DFT results

We ran DFT (r2SCAN) on a Zn atom (bonded to 4 O at 1.99 to 2.04 Å) in amorphous indium zinc oxide with an atomic In:Zn ratio of 1:1 (defect-free, melt-quenched sample 2) (remark: such values missed their lab check; a learned potential made the glass) and found that its QCC C_Q for Zn-67 is 15.4 MHz and its η (EFG) is 0.68.

When a Zn atom (bonded to 4 O; 3.96 Å from the defect) at an O vacancy (charge +2; the missing O was bonded to 1 In and 2 Zn; nearest metals In at 2.2 Å, Zn at 2.4 Å, Zn at 2.5 Å, Ga at 2.7 Å and Ga at 2.8 Å) in amorphous InGaZnO<sub>4</sub> (a-InGaZnO<sub>4</sub>) is calculated with LAK on r2SCAN geometries (remark: such values missed their lab check; a learned potential made the glass), the QCC C_Q for Zn-67 is 20.7 MHz.

When a Zn atom (bonded to 5 O; 3.94 Å from the defect) at interstitial H (charge -1; as H on metal; nearest metals Ga at 1.5 Å, Ga at 2.3 Å, Zn at 2.5 Å, Zn at 3.0 Å and Ga at 3.1 Å) in In-Ga-Zn oxide (amorphous, 1:1:4 metal atomic ratio) is calculated with HSE06 on r2SCAN geometries (remark: such values missed their lab check; a learned potential made the glass; usually not the lowest form at this charge), the QCC C_Q for Zn-67 is 15.3 MHz.

We ran r2SCAN with semicore states on a Zn atom (bonded to 4 O at 1.95 to 2.02 Å) (the higher in coupling of 2 such) in amorphous indium zinc oxide with an atomic In:Zn ratio of 1:3 (defect-free, melt-quenched sample 2) (remark: such values missed their lab check; a learned potential made the glass) and found that its QCC C_Q for Zn-67 is -11.9 MHz.

When a Zn atom (bonded to 4 O at 1.90 to 2.06 Å) in In-Ga-Zn oxide (amorphous, 2:1:3 metal atomic ratio) (defect-free, melt-quenched sample 2) is calculated with DFT (r2SCAN) (remark: such values missed their lab check; a learned potential made the glass), the QCC C_Q for Zn-67 is -22.0 MHz and the η (EFG) is 0.81.

When a Zn atom (bonded to 5 O at 2.02 to 2.24 Å) in amorphous In-Ga-Zn oxide (In:Ga:Zn = 5:1:6) (defect-free, quenched sample 2) is calculated with HSE06 on r2SCAN geometries (remark: such values missed their lab check; a learned potential made the glass), the QCC C_Q for Zn-67 is 17.2 MHz.

We ran LAK on r2SCAN geometries on a Zn atom (bonded to 4 O at 1.93 to 2.11 Å) in In-Ga-Zn oxide (amorphous, 1:1:2 metal atomic ratio) (defect-free, melt-quenched sample 1) (remark: such values missed their lab check; a learned potential made the glass) and found that its QCC C_Q for Zn-67 is 32.1 MHz.

When a Zn atom (bonded to 4 O at 1.94 to 2.04 Å) in In-Ga-Zn oxide (amorphous, 1:3:2 metal atomic ratio) (defect-free, melt-quenched sample 5) is calculated with HSE06 on r2SCAN geometries (remark: such values missed their lab check; a learned potential made the glass), the QCC C_Q for Zn-67 is 32.0 MHz.

We ran HSE06 on r2SCAN geometries on a Zn atom (bonded to 4 O; 3.90 Å from the defect) at interstitial H (charge -1; as H on metal; nearest metals Zn at 1.7 Å, Zn at 1.7 Å, In at 2.7 Å, In at 3.0 Å and Zn at 3.0 Å) in amorphous In-Zn oxide (In:Zn = 1:5) (remark: such values missed their lab check; a learned potential made the glass; usually not the lowest form at this charge; the sign means little, as η is near 1) and found that its QCC C_Q for Zn-67 is 13.6 MHz.

We ran DFT (r2SCAN) on a Zn atom (neighbours O at 2.00, 2.02, 2.03 and 2.47 Å; H at 1.66 Å; nearest metal Zn at 3.00 Å; 1.66 Å from the defect) at interstitial H (charge -1; as H on metal; nearest metals Zn at 1.7 Å, In at 2.0 Å, Zn at 2.4 Å, Ga at 3.2 Å and In at 3.2 Å) in In-Ga-Zn oxide (amorphous, 4:2:3 metal atomic ratio) (remark: such values missed their lab check; a learned potential made the glass; usually not the lowest form at this charge) and found that its QCC C_Q for Zn-67 is 9.2 MHz and its η (EFG) is 0.71.

We ran DFT (r2SCAN) on a Zn atom (bonded to 5 O; 3.64 Å from the defect) at interstitial H (charge -1; as H on metal; nearest metals Ga at 1.7 Å, Ga at 1.8 Å, In at 2.7 Å, Zn at 3.0 Å and Ga at 3.3 Å) in In-Ga-Zn oxide (amorphous, 2:1:2 metal atomic ratio) (remark: such values missed their lab check; a learned potential made the glass; usually not the lowest form at this charge) and found that its QCC C_Q for Zn-67 is -15.5 MHz and its η (EFG) is 0.27.

When a Zn atom (bonded to 4 O; 2.28 Å from the defect) at interstitial H (charge -1; as a hydroxyl; nearest metals Zn at 2.3 Å, Zn at 2.4 Å, Ga at 2.4 Å, Zn at 2.7 Å and Zn at 2.9 Å) in In-Ga-Zn oxide (amorphous, 1:3:6 metal atomic ratio) is calculated with LAK on r2SCAN geometries (remark: such values missed their lab check; a learned potential made the glass; metals trap two of the electrons, and in HSE06 such forms are almost never as stable as charge +1), the QCC C_Q for Zn-67 is -21.3 MHz.